crystal & system & functional & remark & result \\
\hline
N-decorated O vacancy near the interface of amorphous ZrO₂ on amorphous SiO₂ & d_int = 0.3 Å (in a-ZrO₂, from interface #1) & DFT-r2SCAN & one site in one model; a metastable level in HSE06; the glass itself may hold the carrier; the same calculation in HSE06 missed its lab check & Et − Ev (+1/0), a-ZrO₂ 0.86 eV; Et − Ev (0/-1), a-ZrO₂ 0.98 eV \\
O_i near the a-ZrO₂/a-Al₂O₃ interface & z = 5.5 Å into a-Al₂O₃ (z = 0 at interface 1), bonding neighbors: q = 0, 2 Al + 1 O, and q = -2, 4 Al & DFT-r2SCAN & one site in one model; a metastable level in HSE06; includes a wider rearrangement of the stack; not converged with the cell's size; the same calculation in HSE06 missed its lab check & Et − Ev (0/-1), a-ZrO₂ 0.86 eV \\